Calculated properties

DD-r2SCANH with spin-orbit coupling gives BiNbO₄ (C2/c, monoclinic) a DD-r²SCANH direct–fundamental gap difference Eg,dir − Eg of 0.07 eV.

DD-r2SCANH with spin-orbit coupling predicts that NaLiMg₂As₂ (P4̄m2, tetragonal) has a DD-r²SCANH direct–fundamental gap difference Eg,dir − Eg of 0.00 eV.

DD-r2SCANH with spin-orbit coupling gives AgC4N3 (Cmcm) a DD-r²SCANH direct–fundamental gap difference Eg,dir − Eg of 0.10 eV.

DD-r2SCANH with spin-orbit coupling gives RbAsH₂ (C2, monoclinic) a DD-r²SCANH direct–fundamental gap difference Eg,dir − Eg of 0.00 eV.

DD-r2SCANH with spin-orbit coupling predicts that TeO₂ (I4₁/a, tetragonal) has a DD-r²SCANH direct–fundamental gap difference Eg,dir − Eg of 0.13 eV.

DD-r2SCANH with spin-orbit coupling gives AgHgAuI₄ (I4̄, tetragonal) a DD-r²SCANH direct–fundamental gap difference Eg,dir − Eg of 0.00 eV.

DD-r2SCANH with spin-orbit coupling predicts that ZnAlPS (R3m, rhombohedral) has a DD-r²SCANH direct–fundamental gap difference Eg,dir − Eg of 0.02 eV.

DD-r2SCANH with spin-orbit coupling gives RbCa₂Ta₃O₁₀ (P4/mmm, tetragonal) a DD-r²SCANH direct–fundamental gap difference Eg,dir − Eg of 0.36 eV.

DD-r2SCANH with spin-orbit coupling predicts that RhNbO₄ (I4₁md, tetragonal) has a DD-r²SCANH direct–fundamental gap difference Eg,dir − Eg of 0.02 eV.

DD-r2SCANH with spin-orbit coupling gives tetragonal YOCl a DD-r²SCANH direct–fundamental gap difference Eg,dir − Eg of 0.00 eV.

DD-r2SCANH with spin-orbit coupling gives LiTl₄F₅ (I4/m, tetragonal) a DD-r²SCANH direct–fundamental gap difference Eg,dir − Eg of 0.00 eV.

DD-r2SCANH with spin-orbit coupling predicts that GaRhO₃ (R3m, rhombohedral) has a DD-r²SCANH direct–fundamental gap difference Eg,dir − Eg of 0.20 eV.

DD-r2SCANH with spin-orbit coupling gives BaPbTi2O6 (Amm2) a DD-r²SCANH direct–fundamental gap difference Eg,dir − Eg of 0.23 eV.

DD-r2SCANH with spin-orbit coupling gives ZnICl (I2₁2₁2₁, orthorhombic) a DD-r²SCANH direct–fundamental gap difference Eg,dir − Eg of 0.00 eV.

DD-r2SCANH with spin-orbit coupling predicts that TlBa₂I₅ (I4/mcm, tetragonal) has a DD-r²SCANH direct–fundamental gap difference Eg,dir − Eg of 0.39 eV.

DD-r2SCANH with spin-orbit coupling predicts that MgMoTeO6 (P21212) has a DD-r²SCANH direct–fundamental gap difference Eg,dir − Eg of 0.10 eV.

DD-r2SCANH with spin-orbit coupling predicts that RbSr(CO₃)F (P6̄m2, hexagonal) has a DD-r²SCANH direct–fundamental gap difference Eg,dir − Eg of 0.00 eV.

DD-r2SCANH with spin-orbit coupling predicts that SrTiN₂ (P4/nmm, tetragonal) has a DD-r²SCANH direct–fundamental gap difference Eg,dir − Eg of 0.00 eV.

DD-r2SCANH with spin-orbit coupling predicts that LaTiNbO6 (Cc) has a DD-r²SCANH direct–fundamental gap difference Eg,dir − Eg of 0.17 eV.

DD-r2SCANH with spin-orbit coupling predicts that Li2AuPSe4 (I-4) has a DD-r²SCANH direct–fundamental gap difference Eg,dir − Eg of 0.00 eV.

DD-r2SCANH predicts that AlN (P6₃/mmc, hexagonal) has a DD-r²SCANH direct–fundamental gap difference Eg,dir − Eg of 0.38 eV.

DD-r2SCANH with spin-orbit coupling gives RbNaTe (Pnma) a DD-r²SCANH direct–fundamental gap difference Eg,dir − Eg of 0.00 eV.

DD-r2SCANH with spin-orbit coupling gives Rb2CrO4 (Pnma) a DD-r²SCANH direct–fundamental gap difference Eg,dir − Eg of 0.00 eV.

DD-r2SCANH with spin-orbit coupling predicts that TlBaScBr6 (P21) has a DD-r²SCANH direct–fundamental gap difference Eg,dir − Eg of 0.07 eV.

DD-r2SCANH with spin-orbit coupling gives rhombohedral KIO3 (R3m) a DD-r²SCANH direct–fundamental gap difference Eg,dir − Eg of 0.00 eV.

DD-r2SCANH with spin-orbit coupling predicts that Mg5CdTe2O12 (P1) has a DD-r²SCANH direct–fundamental gap difference Eg,dir − Eg of 0.07 eV.

DD-r2SCANH with spin-orbit coupling predicts that AgC2O2 (C2/m) has a DD-r²SCANH direct–fundamental gap difference Eg,dir − Eg of 0.52 eV.

DD-r2SCANH with spin-orbit coupling predicts that KLiZnO₂ (C2/m, monoclinic) has a DD-r²SCANH direct–fundamental gap difference Eg,dir − Eg of 0.00 eV.

DD-r2SCANH with spin-orbit coupling gives LuTeI (Pmmn) a DD-r²SCANH direct–fundamental gap difference Eg,dir − Eg of 0.00 eV.

DD-r2SCANH with spin-orbit coupling predicts that Cs₂PbGeBr₆ (P2₁/m, monoclinic) has a DD-r²SCANH direct–fundamental gap difference Eg,dir − Eg of 0.10 eV.

DD-r2SCANH with spin-orbit coupling predicts that Li2HgO2 (I4/mmm) has a DD-r²SCANH direct–fundamental gap difference Eg,dir − Eg of 0.56 eV.

DD-r2SCANH with spin-orbit coupling gives Ca₃(SeO₃)₂Cl₂ (C2/m, monoclinic) a DD-r²SCANH direct–fundamental gap difference Eg,dir − Eg of 0.07 eV.